First-principles data

| Crystal | Case | Theory | Remark | Quadrupole interaction constant C_Q of the ⁷¹Ga nucleus [MHz] |
|---|---|---|---|---|
| amorphous InGaZnO4 | Ga atom (bonded to 4 O; 3.79 Å from the defect) at an O vacancy holding one H (charge -1; as H on metal; the missing O was bonded to 1 In, 1 Ga and 1 Zn; nearest metals Ga at 1.4 Å, In at 1.7 Å, Zn at 2.2 Å, Zn at 3.3 Å and In at 3.5 Å) | LAK on r2SCAN geometries | such values missed their lab check; a learned potential made the glass; metals trap two of the electrons, and in HSE06 such forms are almost never as stable as charge +1 | -9.4 |